Crystal & Method & Impurity freeze-out temperature [K] \\
\hline
crystal of GaAs strained to −0.31% and doped with 1×10¹³ germanium atoms per cubic centimeter & effective-mass theory with HSE06 parameters and dopant level, in ionisation statistics & 36.9 \\